Simulation summary

## Zn3SnC4N8 (No. 5)
HSE06 hybrid DFT results
theoretical VBM–CBM gap: 3.56 eV